DFT results

formula, space group, case, method, computed smallest direct gap [eV]
ordered Ga0.75Al0.25Sb, No. 38, -, mBJ, 0.895
Br6KPb2Tl, No. 146, -, HSE06, 3.174
Cl3IPt, No. 12, "under biaxial strain of +2.4% in the (001) plane, other dimensions fixed", TASK, 0.835
ordered RbCl0.25Br0.75, No. 221, -2.4% [110] uniaxial strain, BEEF-vdW, 4.330